Calculated properties

*CHCHCHCHCCHC → *CHCCHCHCCHC + *H over Ru(10-11) by optB88-vdW//rev-vdW-DF2 (remark: the same calculation in rev-vdW-DF2 missed its lab check; close to its periodic image, so may depend on the cell's size) → activation energy (E_a) relative to the adsorbed reactant state 0.35 eV
the reaction N2H4* → NH2NH* + H* on Mo(321) by rev-vdW-DF2 (remark: this method missed its lab check) → activation energy (E_a) relative to the adsorbed reactant state 0.60 eV, E_a,app (from the gas-phase reactant) -1.28 eV